When the complex formed by S replacing O and Mg replacing Hf in m-hafnium oxide (charge +1, spin 1/2, on the O site with 3 Hf at a mean 2.08 Å, about C1 symmetry, nucleus: O with 4 Hf at 2.12 to 2.37 Å, 3.14 Å from the atom with the most spin) is calculated with r²SCAN on HSE06 geometries (remark: this charge is never the stable one; in a test radical the isotropic part was over 25% off the all-electron value), the isotropic ¹⁷O HFCC is -7.47 MHz and the ¹⁷O anisotropic hfi parameter (A∥ − a)/2 is -4.37 MHz.

When the complex formed by a vacant O site and Ca replacing Al in α-alumina (charge +2, spin 1/2, about C1 symmetry, nucleus: O with 4 Al at 1.86 to 2.00 Å, 2.61 Å from the atom with the most spin) is calculated with DD-PBE0 on HSE06 geometries, the isotropic ¹⁷O HFCC is -2.78 MHz, the ¹⁷O anisotropic hfi parameter (A∥ − a)/2 is -4.65 MHz, the ¹⁷O quadrupole coupling constant is 2.37 MHz and the net spin within the atom's Voronoi cell is 0.023 electrons.